Formula	Case	Functional	Remark	Result
Ge(111) with a single hydrogen atom chemisorbed on each first-layer germanium atom	etch step (*Ge)SiHCl2 + H2O(g) → *GeH + SiHCl2(OH)(g) (H2O breaking the last Si-Ge back bond), in-plane cell area of 1.25 nm²	r2SCAN+rVV10	not checked against measurements	E_ads = E(surface + reactant) − E(surface) − E(reactant) -0.20 eV; ΣE(isolated products) − ΣE(isolated reactants) -0.61 eV; reaction energy from separated reactants to adsorbed products -0.84 eV; E_des of the gaseous product 0.23 eV
OH-terminated α-cristobalite SiO2(101) with 4.9 OH nm⁻² as single silanols	reaction O-H* + InEt3 → O-InEt2* + C2H6 (first ligand exchange), simulation cell of area 1.63 nm²	rev-vdW-DF2//r2SCAN+rVV10	not checked against measurements	E(pre-reaction complex) − E(surface) − E(gas-phase reactant) -0.87 eV; final-state energy with the by-product desorbed, referenced to the isolated reactants -1.98 eV; reaction energy from isolated reactants to adsorbed products (before desorption) -2.23 eV; ΔE_des (gaseous product) 0.25 eV